Q: What does PET-OMAD-S (machine-learned potential) give for Al on the Sn site in SnSi$_5$C$_6$ (P3m1) (1 in 4)?
A: The substitution energy is -1.98 eV.

Q: What does PET-OMAD-S (machine-learned potential) give for I substituting for Se (next to 1 Mo and 2 W) in TaWMo2Se8 (Pmm2) (1 in 16) (remark: doubtful: it includes the strain energy of another functional's geometry)?
A: The substitution energy is 1.25 eV.

Q: What does optB86b-vdW give for Sb substituting for Sn in SnCSi6 (R3m) (1 in 4) (remark: doubtful: it includes the strain energy of another functional's geometry)?
A: The substitution energy is 0.30 eV.

Q: What does DFT (PBEsol) give for W substituting for Re in cubic ReO3 (Pm-3m) (1 in 8) (remark: doubtful: it includes the strain energy of another functional's geometry)?
A: The substitution energy is -2.06 eV.

Task: estimate the MACE-MPA-0 (machine-learned potential) result for Ag on the Li site (next to 2 Fe, 4 Li and 4 N) in lithium iron nitride (Li$_3$FeN$_2$) (C2/c) (1 in 12).
Answer: substitution energy 2.70 eV

Q: What does DFT (PBE) give for Sb on the Si site in PbSiGe$_2$ (P-4m2) (1 in 8) (remark: doubtful: it includes the strain energy of another functional's geometry)?
A: The substitution energy is 0.18 eV.

Task: estimate the DFT (r2SCAN) result for Se substituting for P in MoP (P3m1) (1 in 18).
Answer: substitution energy 1.45 eV

Q: What does PW91 give for Sn substituting for Ga (site 2 of 3) in Ga3Nb3N8 (Pm) (1 in 6) (remark: doubtful: it includes the strain energy of another functional's geometry)?
A: The substitution energy is 1.79 eV.

Task: estimate the DFT (r2SCAN) result for Cu substituting for Zr in HfZrO4 (I41/a) (1 in 4).
Answer: substitution energy 11.97 eV

Q: What does DFT (PBEsol) give for Ga on the Si site (site 1 of 2) in Ge$_3$Si$_3$N$_8$ (C2) (1 in 6)?
A: The substitution energy is 2.82 eV.

Q: What does DFT (PBEsol) give for Al on the Si site in willemite-II silicon nitride (I-43d) (1 in 12)?
A: The substitution energy is 1.14 eV.

Q: What does r2SCAN+rVV10 give for Ga on the Zn site in Zn-Al compound Zn$_2$Al$_5$ (C2/m) (1 in 10) (remark: doubtful: it includes the strain energy of another functional's geometry)?
A: The substitution energy is 0.07 eV.